## NaP$_3$Rh$_5$ (P4/nmm), compare: mixture
RPBE against the same mixture relaxed again results
E$_{RPBE}$(compound) − E$_{RPBE}$(competing-phase mixture): 22 meV atom⁻¹

## Gd12Ga4O23 (Pm)
r2SCAN results
shear modulus G: 59 GPa
Young's modulus: 156 GPa

## B31 rhodium germanide
revTPSS results
crystal density: 9.91 g/cm3
total density of states (TDOS) at E$_F$: 0.38 per eV per atom
observed: density 9.8 g/cm³

## BiCuI$_4$ (P4$_1$22)
HSE06 results
calculated direct band gap: 2.36 eV
calculated band gap with SOC: 1.60 eV

## Hf$_2$PtRe (Fm-3m)
r2SCAN results
mean atomic volume: 18 Å3/atom

## (001) Ba$_2$HO$_2$Rh surface (Immm)
r2SCAN results
work function Φ: 1.9 eV

## PdS2 (P21/c), (100) surface
r²SCAN+rVV10 results
surface formation energy: 0.2 J/m²

## CdO$_3$Zn$_2$ (Cc)
r2SCAN results
crystal density: 6.15 g/cm3
decomposition energy (negative if stable): 47 meV atom⁻¹
E$_{coh}$: 3.55 eV per atom

## Al$_2$LaO$_7$Sr$_2$ (I4/mmm)
r2SCAN results
formation energy from the elements: -3.2 eV per atom

## As$_5$B$_4$Ga (C2)
HSE06 results
calculated direct band gap: 1.74 eV

## N$_5$NaOSr$_2$Ti$_3$ (P4/nmm)
r2SCAN results
shear modulus G: 42 GPa
Young's modulus: 112 GPa

## La3GeSe2 (Immm)
r2SCAN results
mean atomic volume: 30 Å3/atom

## Mg7FeSi4O16 (P-1)
r²SCAN+U results
shear modulus G: 80 GPa
Young's modulus: 199 GPa

## Pm8Al3N6 (P-3m1)
r2SCAN results
formation energy from the elements: -1.3 eV per atom

## (100) PtTe$_5$ surface (P2/m)
r²SCAN+rVV10 results
work function Φ: 4.9 eV

## AgKO$_{14}$Sc$_2$V$_4$ (P2$_1$)
HSE06 results
mean atomic volume: 17 Å3/atom

## KBaAlMoO6 (F-43m)
r2SCAN results
bulk modulus B: 175 GPa

## (100) ullmannite-type IrSbSe surface (P2$_1$3)
r²SCAN+rVV10 results
surface formation energy: 1.4 J/m²

## copper selenophosphate (Cu$_3$PSe$_4$) (I-42m), (102) facet
r2SCAN results
surface formation energy: 0.3 J/m²

## Al$_4$BeCuLi$_3$MgS$_8$Se$_2$ (P1), neutral $\mathrm{Va_{Al}}$
r2SCAN results
remark: unsure
vacancy-induced change in total magnetic moment: 0.00 μ_B

## (013) P$_4$Ta$_3$V surface (Pmm2)
r2SCAN results
surface formation energy: 2.4 J/m²

## In$_2$NaRb$_4$Se$_8$Ta (P4$_2$/nmc)
r²SCAN+rVV10 results
calculated bandgap energy: 2.6 eV

## Hf$_2$Si$_2$W (P4/mbm)
r2SCAN results
mean atomic volume: 16 Å3/atom

## H$_3$Rb$_3$S$_2$Se (P2$_1$/m)
HSE06 results
calculated bandgap energy: 4.0 eV

## (201) BaCoGa$_6$ surface (P4/mmm), no spin
PBEsol results
surface formation energy: 1.0 J/m²

## Ba2CaB2N4 (R-3m), (10-11) surface
r²SCAN+rVV10 results
remark: may be polar
surface formation energy: 1.5 J/m²

## CsGaPt$_2$ (I-42d)
HSE06 with spin-orbit coupling results
calculated bandgap energy: 0.0 eV

## As$_4$Ni$_3$Zr$_3$ (I-43d)
r²SCAN+rVV10 results
bulk modulus B: 154 GPa

## Hg$_2$In$_8$S$_{13}$Se$_3$Sn (R3m), $\mathrm{Ag_{i}}$
r²SCAN+rVV10 results
remark: may include the filling of a band
interstitial silver binding energy: -0.16 eV

## InPtTh (P-62m)
r2SCAN results
magnetization M: 0.0 μB per atom

## CsLaRu4As4 (P4/mmm)
r2SCAN results
specific surface energy of the easiest face in its most favourable termination: 0.33 J/m²
Φ (lowest-energy face, lowest-energy termination): 0.78 eV

## MgSc8(SH)6Se2S8 (C2), (111) surface
r2SCAN results
surface formation energy: 0.5 J/m²